Calculated properties

Q: What does r2SCAN give for HfO2:Sc,V (9.38 and 9.38 cat%, respectively) in the monoclinic P21/c phase (zero stress, one Hf26Sc3V3O64 special quasirandom structure (SQS))?
A: The average clamped static dielectric constant is 21.7, the lowest principal static κ at fixed strain is 16.3, the intermediate principal static dielectric constant at constant strain is 23.0 and the largest principal static dielectric constant at fixed strain is 25.8.